Computed values

formula & space group & system & method & remark & result \\
\hline
a-In–Ga–Zn–O with cation ratio In:Ga:Zn = 3:2:1 & - & O atom (neighbours Ga at 1.88 Å (which has 4 O), Zn at 1.97 Å (4 O), In at 2.05 Å (5 O); 2.72 Å from the defect) at an O vacancy (charge 0; the missing O was bonded to 1 In and 2 Ga; nearest metals Ga at 1.5 Å, In at 1.9 Å, Ga at 2.2 Å, Ga at 3.4 Å and Ga at 3.5 Å), 1 eV broadening, energy scale calibrated to ZnO's measured peak & r2SCAN with a full core hole & not checked against measurements; a learned potential made the glass & peak cross-section of the O K-edge absorption (1st of 2 peaks) 1.10 Mb; peak cross-section of the O K-edge absorption (2nd of 2 peaks) 0.51 Mb \\
(10$\bar{1}$0) face of AlN with no preadsorbed species & - & etch step CHF3(g) → CF2 (near the surface, with no covalent bond to it) + F (on 1 Al) + H (on 1 N) (CHF3 breaking its C-F bond), 0.93 nm² cell & r2SCAN+rVV10 & other bonds change too & zero-point correction to the activation barrier (from the adsorbed state) -0.16 eV; zero-point correction to the transition-state energy (relative to the separated reactants) -0.14 eV \\
polar orthorhombic (Pca21) Hf0.5Zr0.5O2 with Ba on 3.12% of the cation sites and compensating vacancies on 1.56% of the O sites & - & clamped to the polar phase's (111) plane at +1% biaxial strain, in its own lowest orientation, one quasi-random Zr16Hf15BaO63 cell & r2SCAN & not checked against measurements & energy relative to the polar Pca21 film 0.0 meV per formula unit \\
polar orthorhombic HfO$_{2}$ (space group 29) with cation-site Sc at 6.25% and compensating O vacancies on 1.56% of the O sublattice & - & (111) film at -3% biaxial strain, one quasi-random Hf30Sc2O63 cell, uniform polarization reversal with the polar and spacer layers swapping roles & PBEsol & the same calculation in r2SCAN+rVV10 missed its lab check; real films switch at far lower fields & intrinsic coercive field from the path's steepest slope (forward) 12.9 MV/cm; intrinsic coercive field from the path's steepest slope (backward) 9.4 MV/cm \\
a-In–Ga–Zn–O with cation ratio In:Ga:Zn = 1:1:4 & - & 84 O atoms, defect-free, quenched sample 6 & LAK on r2SCAN geometries & such values missed their lab check; a learned potential made the glass & mean size of the quadrupole coupling C_Q of ¹⁷O (over all) 2.84 MHz; mean size of the quadrupole coupling C_Q of ¹⁷O (over the 25 bonded to 3 metals) 4.12 MHz; mean size of the quadrupole coupling C_Q of ¹⁷O (over the 59 bonded to 4 metals) 2.29 MHz \\
layer of atomic O on the Ru(10$\bar{1}$0) surface & - & 10.1 O atoms/nm² & RPBE on rescaled rev-vdW-DF2 geometries & the same calculation in rev-vdW-DF2 missed its lab check on pure metals & mean adsorption energy per O atom (O taken from gaseous H2O minus H2, negative if exothermic) 0.21 eV \\
zircon-type HfSiO$_{4}$ & - & silicon-silicon pair (SiHf–SiHf), in its lowest form at each charge & HSEsol & not checked against measurements & lowest principal value of the elastic dipole (positive if it expands the crystal) (charge -2, Fermi level at the valence band top) 13.7 eV; middle principal value of the elastic dipole (positive if it expands the crystal) (charge -2, Fermi level at the valence band top) 15.1 eV; highest principal value of the elastic dipole (positive if it expands the crystal) (charge -2, Fermi level at the valence band top) 24.4 eV \\
Al$_{3}$Ni$_{2}$ & P$\bar{3}$m1 & carbon interstitial (C$_{i}$), most stable site, C taken from diamond & r2SCAN+rVV10 on rescaled r2SCAN geometries & not checked against measurements & solution energy (without zero-point energy) 2.92 eV \\
(101) surface of α-cristobalite SiO$_{2}$ with a single-silanol density of 4.9 nm⁻² & - & C atom (in C7H17HfN2O2; bonded to 3 H and C; one of 2 alike) of the adsorbed product of the step O-Hf(NEtMe)3* + HCOOH → O-Hf(NEtMe)2(O2CH)* + HNEtMe (earlier: Hf(NEtMe)4 binds at O-H and loses NEtMe as HNEtMe), coverage 0.61 per nm² & r2SCAN on r2SCAN+rVV10 geometries & the product may have lower forms & Bader charge of C (ground state) 0.08 e; Bader charge of C (with the core hole, counting its charge) -1.08 e; adsorbate's gain of Bader electrons with the core hole (which overstates the charge transfer) 0.06; range of the initial-state C 1s shifts over the like atoms (highest less lowest) 0.28 eV \\
diamond-cubic Ge & Fd-3m & P on Ge's site next to Sn on Ge's site, at the measured lattice, charge +1, C3v symmetry, local vibrational mode: the 2nd highest of 2 & r2SCAN & - & share of the mode's kinetic energy (on the defect's P) 0.81; share of the mode's kinetic energy (on a Sn 2.57 Å from the defect's P) 0.06; share of the mode's kinetic energy (on a Ge 2.41 Å from the defect's P, the highest in share of 3 such) 0.04; share of the mode's kinetic energy (on a Ge 2.41 Å from the defect's P, the 2nd highest in share of 3 such) 0.03; share of the mode's kinetic energy (on a Ge 2.41 Å from the defect's P, the 3rd highest in share of 3 such) 0.02; angle of the motion from a ⟨111⟩ direction (for the defect's P) 7 degrees \\
MoSi2 & I4/mmm & Si on Mo's site & PBEsol + dilute-defect thermodynamics & not checked against measurements; may not be converged with the cell's size & effective (Arrhenius) formation energy at 300 °C (stoichiometric crystal) 3.79 eV; effective (Arrhenius) formation energy at 300 °C (0.2 at.% excess Mo) 8.79 eV; effective (Arrhenius) formation energy at 300 °C (0.2 at.% excess Si) 0.22 eV \\
Si(100)-(2×1) with a monolayer of hydrogen (one H on every dimerized Si) & - & reaction Si-H* + Zr(MeCp)2Me(OMe) → Si-Zr(MeCp)2(OMe)* + CH4 (ligand exchange on a hydrogen-ended surface), 1.18 nm² cell & r2SCAN+rVV10 & crowded by its periodic images & H-C distance at the transition state (a bond that the reaction forms) 1.43 Å; Zr-Si distance at the transition state (a bond that the reaction forms) 3.45 Å; Si-H distance at the transition state (a bond that the reaction breaks) 1.85 Å; Zr-C distance at the transition state (a bond that the reaction breaks) 2.52 Å; lower bound on the transition state's imaginary frequency 1056 cm-1 \\
(111)-oriented TiN with one NH on every N site of the next growth layer & - & reacted H2O2 (split into O (on Ti) and H2O (with no bond to the surface)), coverage 1.08 per nm² & r2SCAN on r2SCAN+rVV10 geometries & an idealized termination; other products may be lower & work function with the adsorbate 3.56 eV \\
non-crystalline Ga-Zn oxide of metal composition Ga:Zn = 5:1 & - & O atom (of a hydroxyl; neighbours Ga at 1.96 Å (which has 5 O), Ga at 1.97 Å (5 O); H at 1.005 Å; 1.01 Å from the defect) at interstitial H (charge +1; as a hydroxyl; nearest metals Ga at 2.3 Å, Ga at 2.4 Å, Ga at 2.5 Å, Ga at 2.6 Å and Ga at 3.4 Å) & r2SCAN ΔSCF & a learned potential made the glass; includes a lasting rearrangement of the glass; without the cell's charged background, about 0.2 eV higher per unit of positive charge & core-level O 1s binding-energy shift (relative to its element's mean in the defect-free film) 0.93 eV \\
wurtzite ZnO & - & silver-tin pair (AgZn–SnZn), charge +2, spin 1/2, about C1 symmetry, nucleus: Sn with 5 O at 1.96 to 2.15 Å, part of the defect, 3.24 Å from the atom with the most spin & r2SCAN on HSE06 geometries & - & net spin on the atom (in its Voronoi cell) -0.001 electrons \\
Ag & Fm$\bar{3}$m & in shear on (111) along [-1-12], other stresses relaxed & RPBE & - & true shear stress (at 1.4% shear strain) 0.23 GPa; true shear stress (at 3.5% shear strain) 0.63 GPa; true shear stress (at 7% shear strain) 1.39 GPa; true shear stress (at 10.5% shear strain) 2.19 GPa \\
La interstitial in a-CaMgSi$_{2}$O$_{6}$ & - & mean over cells' lowest sites & HSE06 on r2SCAN geometries & not checked against measurements; a learned potential made the glass & transition level above valence band (+3/+1) 4.06 eV \\
gas-phase ligand substitution of Sn(CH$_{3}$)$_{4}$ with SiH$_{3}$N(CH$_{3}$)$_{2}$, giving Sn(N(CH$_{3}$)$_{2}$)(CH$_{3}$)$_{3}$ and releasing SiH$_{3}$CH$_{3}$ & - & - & ωB97X-D3(BJ) & - & Sn-C distance (reacting bond in the first reactant) 2.14 Å; Sn-C Mayer bond order (reacting bond in the first reactant) 1.02; Hirshfeld charge on the Sn in the first reactant 0.52 e; Si-N distance (reacting bond in the second reactant) 1.72 Å; Si-N Mayer bond order (reacting bond in the second reactant) 1.11; Hirshfeld charge on the Si in the second reactant 0.34 e \\
ferroelectric orthorhombic (Pca2_1) HfO$_{2}$(001) sandwiched between short-circuited Si-terminated MoSi$_{2}$(001) electrodes & - & 8 cation planes thick, tetragonal MoSi2 strained to fit the film, abrupt single-domain model, polarization counted from cubic fluorite, polarized from bottom to top, with one O moved from the film's outermost layer into the electrode at the bottom interface, one per 52 Å², neutral cell & r2SCAN+rVV10 & not checked against measurements & number of electrons that the defect gives the bottom electrode's own atoms (Bader) -0.39; number of electrons that the defect gives the top electrode's own atoms (Bader) 0.08; Bader charge of the moved O -1.57 e; depth of the moved O past the electrode's first metal plane 2.19 Å \\
wurtzite GaN & - & beryllium-indium pair (BeGa–InGa), charge 0, spin 1/2, about C1 symmetry, nucleus: N with 3 Ga at 1.94 Å, with the most spin & HSE06 & - & isotropic ¹⁴N hyperfine coupling a 30.7 MHz; axial ¹⁴N hyperfine coupling b (A∥ = a + 2b) 36.6 MHz; quadrupole coupling eQVzz/h of ¹⁴N 4.51 MHz; field-gradient asymmetry η 0.01; net spin on the atom (in its Voronoi cell) 0.799 electrons; net s spin on the atom (in its PAW sphere) 0.021 electrons \\
Cu2Al3 & P-3m1 & free-standing 1.14 nm thick (10-10) film, 10 atomic layers, both faces Al-terminated, 300 K, current along [1-210] & RPBE on rescaled r2SCAN geometries & not checked against measurements & ballistic conductance per width (Fermi level shifted by -0.2 eV) 10.1 G₀/nm; ballistic conductance per width (Fermi level shifted by -0.1 eV) 9.79 G₀/nm; ballistic conductance per width (Fermi level shifted by +0.1 eV) 9.20 G₀/nm; ballistic conductance per width (Fermi level shifted by +0.2 eV) 10.4 G₀/nm \\
reaction HI* + F* → HF* + I* on Ir(111) precovered with 13.6 F per nm² & - & 1.03 nm² cell & harmonic transition-state theory on rev-vdW-DF2 & this method missed its lab check on clean surfaces' barriers; an adsorbed state may be short-lived; the path may rise further; only an estimate, as no saddle converged; may be too fast, as any rise to the separated fragments isn't counted & log10 of the forward rate constant in s⁻¹ (200 °C, per site at unit coverages) 13.0; log10 of the forward rate constant in s⁻¹ (300 °C, per site at unit coverages) 13.1; log10 of the forward rate constant in s⁻¹ (400 °C, per site at unit coverages) 13.1 \\
the reaction Al(CH3)3* → Al(CH3)2* + CH3* on Al/Co-terminated CoAl(110) precovered with 3.3 CH2CHCH2 per nm² & - & 0.91 nm² cell & harmonic transition-state theory on r2SCAN+rVV10//rev-vdW-DF2 & the same calculation in rev-vdW-DF2 missed its lab check on clean surfaces' barriers; only an estimate, as no saddle converged; the slab's lower magnetic state isn't used; DFT didn't follow the whole path & log10 of the forward rate constant in s⁻¹ (200 °C) 6.2; log10 of the forward rate constant in s⁻¹ (300 °C) 7.2; log10 of the forward rate constant in s⁻¹ (400 °C) 8.0; log10 of the backward rate constant in s⁻¹ (300 °C, per site at unit coverages) -3.2; log10 of the reaction probability per collision from the gas (300 °C, if the layer doesn't block it) -2.4 \\
first transition state in the aqueous cleavage of the Si-O bond of Si-OH at a corner of the cube Si8O12, whose other corners bear H (a cluster model of SiO2) by F⁻ & - & 3 further explicit waters, etchant at 1 mol/L, associative path; at this point: Si-F forms & B3LYP-D4/C-PCM & - & Si-O distance (bond to the leaving group) 1.640 Å; magnitude of the imaginary frequency 178 cm-1; Si-F distance (forming bond) 2.241 Å; angle between the forming bond and the bond to the leaving group 77 degrees \\